Ga<sub>3</sub>AlP<sub>4</sub> [Cm, No. 8] | DFT (LDA) | volume: 19.8 Å³/atom
ZnMg<sub>6</sub>S<sub>7</sub> [R-3m, No. 166] | DFT (PBE) | formation energy: -1.30 eV/atom
ScBN<sub>2</sub> [Amm2, No. 38] | vdW-DF-C09 | density of states within about 0.4 eV of the Fermi level: 0.043 states/eV per atom
SnGeTe<sub>2</sub> [P4/mmm, No. 123] | rSCAN | volume: 29.5 Å³/atom